Q: What does r2SCAN give for the (10-10) surface of BaCa6 (R-3) (9.5 Å film) (remark: doubtful: it includes the strain energy of another functional's geometry)?
A: The surface energy σ is 0.49 J/m2.